Calculated properties

a-HfO2 (6.7 OH/nm²), reaction [C4H9O3P]H* + HfCp(NMe2)3 → [C4H9O3P]Hf(C5H5)(NMe2)2* + HNMe2 (HfCp(NMe2)3 = (cyclopentadienyl)tris(dimethylamido)hafnium) at a full inhibitor layer of butylphosphonic acid (bound by BuPO3H2 + OH* → PC4H10O3* + H2O; 3.3 per nm²), less one molecule per cell,, 1.19 nm² surface unit cell, gas-phase pressure of 10 Pa / transition-state theory on optB88-vdW//r2SCAN+rVV10 (remark: not checked against measurements; from a constrained structure, not a true saddle; one patch of a glass that a learned potential made; with estimated vibrations) / log10 of the net rate per site in s⁻¹, ignoring competing reactions (150 °C): 3.2 / log10 of the net rate per site in s⁻¹, ignoring competing reactions (250 °C): 2.5 / log10 of the net rate per site in s⁻¹, ignoring competing reactions (350 °C): 1.0
Ti(OMe)4 adsorbed on bare C54-TiSi2(001), molecular adsorption, coverage 0.64 nm⁻² / r2SCAN+rVV10 (remark: the thin slab distorts; the surface is metastable, as it has a lower form; a bond of the surface opens) / deformation energy of the surface: 1.25 eV / deformation energy of the adsorbate: 3.42 eV / interaction energy of the deformed adsorbate and surface: -8.54 eV / nonlocal dispersion term of the adsorption energy: -0.69 eV
a Si dangling bond (backed by two Si and one O) near the interface of HfO2 on Si(001), 0.5 Å into the Si from interface 1, the upper (001) face of Si against HfO2, Fermi level at the VBM of Si, against H2 molecules / HSE06 (remark: one site in one model; not checked against measurements) / formation energy from the H-passivated site (charge +1): 1.04 eV / formation energy from the H-passivated site (charge 0): 1.33 eV / formation energy from the H-passivated site (charge -1): 2.36 eV
Si(110), with one H on each top Si atom, reaction Si-H* + PH2(tBu) → Si-PH(tBu)* + H2 (PH2(tBu) = (tert-butyl)phosphine), 1.25 nm² cell / r2SCAN+rVV10 (remark: this method missed its lab check on barriers) / activation barrier (from the adsorbed state): 1.92 eV / transition-state energy (relative to the separated reactants): 1.63 eV
indium phosphide (space group F-43m, no. 216), extrinsic stacking fault on (111) / PBEsol on r2SCAN geometries (remark: not checked against measurements) / fault energy: 18.4 mJ/m²
gallium nitride (space group P63mc, no. 186), S on N's site at the threading edge (a-type) dislocation, Burgers vector 1/3⟨11-20⟩, line along [0001], glide plane (1-100), core structure: 5/7 ring, one defect per 10.4 Å of line / r2SCAN / distance from S to its nearest atom (in the bulk, charge +1): 2.26 Å / Löwdin charge of S (in the bulk, charge +1): -0.09 e
amorphous InGaZnO4, Zn atom (neighbours O at 1.94, 1.96 and 2.07 Å; H at 1.62 Å; nearest metal Ga at 2.85 Å; 1.62 Å from the defect) at interstitial H (charge -1; as H on metal; nearest metals Zn at 1.6 Å, Ga at 1.8 Å, Ga at 2.7 Å, In at 3.1 Å and Ga at 3.3 Å) / r2SCAN (remark: such values missed their lab check; a learned potential made the glass; usually not the lowest form at this charge) / quadrupole coupling C_Q of ⁶⁷Zn: 20.6 MHz / field-gradient asymmetry η: 0.14
splitting of adsorbed MoO2Cl into adsorbed MoO2 and one chlorine adatom on the silicon-terminated (10-11) plane of hexagonal MoSi2 / harmonic transition-state theory on r2SCAN+rVV10//rev-vdW-DF2 (remark: the same calculation in rev-vdW-DF2 missed its lab check on barriers) / log10 of the forward rate constant in s⁻¹ (200 °C): 5.3 / log10 of the forward rate constant in s⁻¹ (300 °C): 6.6 / log10 of the forward rate constant in s⁻¹ (400 °C): 7.4 / log10 of the backward rate constant in s⁻¹ (300 °C, per site at unit coverages): 6.5
gaseous SiF4(PMe3), name: tetrafluoro(trimethylphosphine)silicon / ωB97M-V//ωB97X-D3(BJ) (remark: not checked against measurements; the ion is at best metastable; a dipole-bound anion wouldn't show in this basis) / adiabatic electron affinity (the anion is in loosely held pieces): -0.28 eV
titanium nitride (space group Fm-3m, no. 225), biaxial tension, ε_xx = ε_yy, σ_zz = 0, z ⊥ (100) / r2SCAN / biaxial modulus (at small strain): 705 GPa
free pair of neutral lithium and yttrium atoms, lowest electronic state found, relative to the separated-atom limit / scalar-relativistic ωB97M-V (remark: not checked against measurements) / interaction energy (1.4 Å apart): 6.916 eV / interaction energy (1.5 Å apart): 4.848 eV / interaction energy (1.6 Å apart): 3.470 eV / interaction energy (1.8 Å apart): 1.850 eV / interaction energy (2 Å apart): 0.948 eV / interaction energy (2.2 Å apart): 0.397 eV
Al(N(CH3)2)2/IrAl(110) (Al/Ir-terminated) / rev-vdW-DF2 / shortest bond from adsorbate Al to surface Ir: 2.48 Å / shortest bond from adsorbate Al to surface Al: 2.65 Å / shortest bond from adsorbate N to surface Al: 2.16 Å / Al-N bond length within the adsorbate: 1.91 Å / C-N bond length within the adsorbate: 1.48 Å
bare Ru(0001), C atom (in C10H9Ru; bonded to 2 C and Ru, and to Ru of the surface) of reacted RuCp2 (split into C10H9Ru (on Ru) and H (on Ru)), coverage 0.99 per nm² / r2SCAN on r2SCAN+rVV10 geometries (remark: other products may be lower) / Bader charge of C (ground state): -0.23 e / Bader charge of C (with the core hole, counting its charge): -1.10 e / adsorbate's gain of Bader electrons with the core hole (which overstates the charge transfer): 0.90
bimolecular gas-phase addition step SiH4 + WO2Cl2 → WO(SiH3)(OH)Cl2 / PW6B95-D3(BJ)//ωB97X-D3(BJ) (remark: not checked against measurements) / activation enthalpy at 298 K (from separated reactants, singlet path): 156.5 kJ/mol
monoclinic HfO2(001)/amorphous SiO2 stack, Si atom (bonded to 1 H at 1.55 Å and 3 O at 1.60 to 1.63 Å; bonded to the added H; 0.8 Å into the amorphous SiO2 from the interface) at an O vacancy with added 2 H (charge +2; 0.1 Å into the monoclinic HfO2 from the interface) in a stack / r2SCAN ΔSCF on HSE06 geometries (remark: atoms' shifts narrowly missed their lab check; one small model of the interface; the frozen core made Si's shifts 12% too large in test molecules) / core-level Si 2p binding-energy shift (relative to the same atom without the defect): 0.74 eV
aqueous H2O2 oxidation of the Ge–H bond in the SiGe model cluster Ge(SiH3)2F–H, reactants plus 3 explicit H2O, etchant conc. 1 M, multistep oxidative route / ωB97M-V/C-PCM//B3LYP-D4 (remark: this method missed its lab check; the change with temperature is unreliable; probably too high, as this functional overestimates saddles with a long O-O bond; ωB97M-V's barriers for Ge and SiGe are far above those from measured etch rates) / log10 of the Eyring rate per bond in s⁻¹ (80 °C, 1 mol/L of etchant): -9.7
zinc blende GaN co-doped with 16.7% Mg and 16.7% Zr on the cation sites, fully relaxed Ga32Mg8Zr8N48 supercell, one special quasi-random structure / HSE06 on r2SCAN+rVV10 geometries (remark: this method missed its lab check) / calculated band gap (counting any defect levels): 3.15 eV
a regular O atom near the interface of amorphous Al2O3 on amorphous InGaZn4O7, 2.2 Å into the amorphous InGaZn4O7 from interface 1, total charge +1, reaction: O-H → H on another O, sought towards the channel's middle / r2SCAN (remark: one path at one site in one model; only H's modes are counted; not checked against measurements) / zero-point correction to the forward barrier (with hydrogen): -0.145 eV / zero-point correction to the forward barrier (with deuterium): -0.102 eV / zero-point correction to the reverse barrier (with hydrogen): -0.144 eV / zero-point correction to the reverse barrier (with deuterium): -0.102 eV / zero-point correction to the reaction energy (with hydrogen): -0.001 eV / zero-point correction to the reaction energy (with deuterium): -0.001 eV
amorphous HfO2 on monolayer WSe2, added F atom (bonded to 1 Hf at 1.91 Å; 1.3 Å into the amorphous HfO2 from the interface) at an O dangling bond (backed by one Hf) with F in place of the O (charge 0; 1.3 Å into the amorphous HfO2 from the interface) in a stack / HSE06 on HSE06+D3(BJ) geometries (remark: one small model of the interface) / intrinsic-atomic-orbital (IAO) charge of F (ground state): -0.49 e
otherwise Cl-covered Ge(001)-2×1, reaction Si2H6(g) → SiH3* + SiH3* (dissociative adsorption) at the two atoms of one dimer (bare Ge and bare Ge), 2.56 nm² cell / rev-vdW-DF2//r2SCAN+rVV10 (remark: not checked against measurements) / adsorption energy before reaction (negative if bound): -0.86 eV / reaction energy (from the separated reactants to the product): -1.82 eV
zinc oxide, point defect Vac_Zn, charge 0, spin 1, about Cs symmetry, nucleus: O with 3 Zn at 2.00 to 2.01 Å, with the most spin, mean of 2 alike / HSE06 / isotropic ¹⁷O hyperfine coupling a: -27.3 MHz / axial ¹⁷O hyperfine coupling b (A∥ = a + 2b): -62.1 MHz / quadrupole coupling eQVzz/h of ¹⁷O: -13.0 MHz / field-gradient asymmetry η: 0.01 / net spin on the atom (in its Voronoi cell): 0.848 electrons / net s spin on the atom (in its PAW sphere): 0.013 electrons
corundum (alumina), point defect Co_Al, charge 0, atom: O with 3 Al at 1.86 to 1.98 Å and 1 Co at 1.93 Å, 1.9 Å from the defect / r2SCAN ΔSCF (remark: such values missed their lab check) / core-level O 1s binding-energy shift (relative to the perfect crystal): 0.02 eV / initial-state part of the O 1s shift (relative to the perfect crystal): 0.46 eV / final-state (screening) part of the O 1s shift (relative to the perfect crystal): -0.44 eV
bond cleavage in adsorbed SiI3N(C(CH3)(NCH(CH3)2))(CH(CH3)2) yielding the adsorbates iPr-amd and SiI3 on silicon-terminated CoSi2(111), iPr-amd: N,N'-diisopropylacetamidinate / RPBE//rev-vdW-DF2 (remark: a lower, chelated state may have been missed; the reactant is unbound in this method, so this means little) / activation barrier from the adsorbed reactant: 2.01 eV
rutile TiO2 with 1 Y for Ti and 1 interstitial Li in 8 formula units, lowest arrangement found, stress-free, space group P1 / r2SCAN+rVV10 (remark: not checked against measurements) / effective coordination number of Y: 6 / largest displacement of Y from its ideal site: 0.03 Å / largest displacement of O from its ideal site: 0.33 Å / mean bond length of Li: 1.940 Å / shortest bond of Li: 1.840 Å / effective coordination number of Li: 4.7
1,3-dimethylimidazol-2-ylidene adsorbed on amorphous Si2N2O with 1.7 NH2, 3.4 OH and 3.4 NH per nm², coverage 0.85 per nm², intact / r2SCAN+rVV10 (remark: not checked against measurements; one small patch, and a learned potential made the glass; the surface is metastable, as it has a lower form) / adsorption energy (negative if bound): -1.08 eV
cobalt aluminide (space group Pm-3m, no. 221), S trapped at a vacancy of Al / r2SCAN+rVV10 on rescaled r2SCAN geometries (remark: not checked against measurements; run without spin, though r2SCAN would give the crystal moments; the small cell strains the interstitial, raising its energy) / log10 of the vacancies per host atom needed to trap half of the S (100 °C): -82.4 / log10 of the vacancies per host atom needed to trap half of the S (400 °C): -45.8 / log10 of the vacancies per host atom needed to trap half of the S (800 °C): -28.8
amorphous In-Zn mixed oxide with a molar In-to-Zn ratio of 2:1, O atom (bonded to 3 In at 2.06 to 2.15 Å), sample 1, generated by quenching, no defect introduced / HSE06 on r2SCAN geometries (remark: such values missed their lab check; a learned potential made the glass) / quadrupole coupling C_Q of ¹⁷O: 5.31 MHz
β-Si3N4(0001) with 6.0 OH and 6.0 NH per nm², carrying the product of O-H* + MoCl5 → O-MoCl4* + HCl, H2 adsorbed, A = 1.50 nm² per cell / r2SCAN+rVV10 (remark: the precursor's own reaction is doubtful; the slab has a lower form) / change in the cell's dipole moment on adsorption (positive if its positive end points outward): 0.00 e Å / zero-point correction to the adsorption energy: 0.03 eV / harmonic entropy of adsorption (250 °C, 1 bar): -49 J/(mol K)
4H-silicon carbide, Vac_Si–Cl_C complex, 4H polytype, charge +2, spin 3/2, on the hexagonal site of Si and the quasi-cubic site of C, about Cs symmetry, nucleus: Si with 4 C at 1.84 to 1.90 Å, 1.84 Å from the atom with the most spin / DD-PBE0 on HSE06 geometries (remark: a state with opposed spins is lower; the ground state is unsure; the isotropic part lacks core polarization) / isotropic ²⁹Si hyperfine coupling a: 10.8 MHz / axial ²⁹Si hyperfine coupling b (A∥ = a + 2b): 0.25 MHz
methylated amorphous SiO2 with 2.8 Si-CH3/nm² and 1.4 OH/nm² (model of SiOCH), reaction O-[C6H15Si]* + Ru(EtCp)2 → O-Ru(EtCp)* + [C6H15Si]EtCp (Ru(EtCp)2 = bis(ethylcyclopentadienyl)ruthenium) at a full inhibitor layer of (tert-butyl)(dimethylamino)dimethylsilane (bound by SiMe2(tBu)(NMe2) + H* → SiC6H15* + C2H7N; 0.7 per nm²), A = 1.45 nm² per cell / HSE06-D3(BJ)//r2SCAN+rVV10 (remark: not checked against measurements; a structure isn't fully relaxed; from a constrained structure, not a true saddle; one patch of a glass that a learned potential made; the slab may have a lower form) / transition-state energy (relative to the separated reactants): 2.69 eV / activation barrier (from the adsorbed state): 3.61 eV
I-loss channel forming SiFBrI⁻ in DEA to gaseous SiFBrI2 / B2GP-PLYP-D3(BJ)//ωB97X-D3(BJ) (remark: not checked against measurements) / thermochemical threshold energy at 0 K: 0.06 eV
amorphous Ga-Zn mixed oxide with a molar Ga-to-Zn ratio of 5:1, Ga atom (bonded to 4 O; 2.97 Å from the defect) at an O vacancy (charge +2; the missing O was bonded to 2 Ga and 1 Zn; nearest metals Ga at 2.0 Å, Zn at 2.4 Å, Ga at 2.9 Å, Ga at 3.0 Å and Ga at 3.1 Å) / r2SCAN (remark: not checked against measurements; a learned potential made the glass; includes a lasting rearrangement of the glass; without the cell's charged background, about 0.2 eV higher per unit of positive charge; with the core hole its sign may differ) / initial-state Ga 1s binding-energy shift (relative to its element's mean in the defect-free film): 0.42 eV / initial-state Ga 1s binding-energy shift (relative to the same atom without the defect): 0.12 eV